| compound | symmetry | case | method | remark | result |
|---|---|---|---|---|---|
| Sr2NdTaO6 | P2_1/c | point defect Zr_Nd | r²SCAN with HSE06 band edges | further charges may be stable | N_unpaired (excluding 4f, q = +1) 0.00; N_unpaired (excluding 4f, q = 0) 1 |
| Sr3(BO3)P | P6_3/mmc | point defect Tb_Sr, site 2b at 0 0 0.25 | r²SCAN with HSE06 band edges | further charges may be stable | N_unpaired (excluding 4f, q = +1) 0.00; N_unpaired (excluding 4f, q = 0) 1 |
| Ag2Mo2O7 | P-1 | Er on Ag's site, site 2i at 0.23 0.73 0.54 | r²SCAN with HSE06 band edges | further charges may be stable | N_unpaired (excluding 4f, q = +2) 0.00; N_unpaired (excluding 4f, q = +1) 1 |
| Dy3AgGeS7 | P6_3 | Ag antisite on the Dy site | r²SCAN with HSE06 band edges | further charges may be stable | N_unpaired (excluding 4f, q = 0) 0.00; N_unpaired (excluding 4f, q = -1) 1; N_unpaired (excluding 4f, q = -2) 0.00; N_unpaired (excluding 4f, q = -4) 0.00 |
| antifluorite sodium selenide | - | point defect Pr_Na | r²SCAN+rVV10 with HSE06 band edges | further charges may be stable | N_unpaired (excluding 4f, q = +2) 0.00; N_unpaired (excluding 4f, q = +1) 1 |
| thulium actinium tungsten oxide (TmAcWO6) | P312 | Tm antisite on the Ac site | r²SCAN with HSE06 band edges | - | N_unpaired (excluding 4f, q = +3) 1; N_unpaired (excluding 4f, q = +2) 0.00; N_unpaired (excluding 4f, q = +1) 1; N_unpaired (excluding 4f, q = 0) 0.00 |
| Ba13Sn8Si6As22 | I-42m | substitutional Sm impurity at the Sn site | r²SCAN+rVV10 with HSE06 band edges | - | N_unpaired (excluding 4f, q = +1) 0.00; N_unpaired (excluding 4f, q = 0) 1; N_unpaired (excluding 4f, q = -1) 0.00 |
| sulvanite-type copper vanadium selenide | - | Tb dopant on a Cu site | r²SCAN with HSE06 band edges | - | N_unpaired (excluding 4f, q = +2) 0.00; N_unpaired (excluding 4f, q = +1) 1; N_unpaired (excluding 4f, q = 0) 2; N_unpaired (excluding 4f, q = -1) 3 |
| rubidium cadmium chloride | Pnma | point defect Tm_Cd | r²SCAN+rVV10 with HSE06 band edges | further charges may be stable | N_unpaired (excluding 4f, q = +1) 0.00; N_unpaired (excluding 4f, q = 0) 1 |
| barium metaniobate | Pbam | point defect Pm_Ba | r²SCAN with HSE06 band edges | further charges may be stable | N_unpaired (excluding 4f, q = +1) 0.00; N_unpaired (excluding 4f, q = 0) 1 |
| Cs3ZnH5 | I4/mcm | Gd on Zn's site | r²SCAN with HSE06 band edges | - | N_unpaired (excluding 4f, q = +1) 0.00; N_unpaired (excluding 4f, q = 0) 1 |
| A-type dysprosium oxide | - | point defect Mg_Dy | r²SCAN with HSE06 band edges | further charges may be stable | N_unpaired (excluding 4f, q = +1) 0.00; N_unpaired (excluding 4f, q = 0) 1; N_unpaired (excluding 4f, q = -1) 0.00 |
| ordered RbZnAs0.5P0.5 | P-6m2 | point defect Gd_Zn, site 1c at 1/3 2/3 0 | r²SCAN+rVV10 with HSE06 band edges | further charges may be stable | N_unpaired (excluding 4f, q = +1) 0.00; N_unpaired (excluding 4f, q = 0) 1 |
| high-temperature germanium disulfide | - | samarium substituting for germanium, 4e Wyckoff site, (x, y, z) = (0.17, 0.69, 0.78) | r²SCAN+rVV10 with HSE06 band edges | - | N_unpaired (excluding 4f, q = +3) 0.00; N_unpaired (excluding 4f, q = +1) 0.00; N_unpaired (excluding 4f, q = 0) 1; N_unpaired (excluding 4f, q = -1) 0.00 |
| CsHoCdTe3 | Cmcm | Ho on Cd's site | r²SCAN+rVV10 with HSE06 band edges | further charges may be stable | N_unpaired (excluding 4f, q = +1) 0.00; N_unpaired (excluding 4f, q = 0) 1 |
| monoclinic copper niobium oxide (CuNbO3) | C2/m, #12 | Tb dopant on a Cu site, 4g (0, 0.15, 0) | r²SCAN with HSE06 band edges | further charges may be stable | N_unpaired (excluding 4f, q = +2) 0.00; N_unpaired (excluding 4f, q = +1) 1 |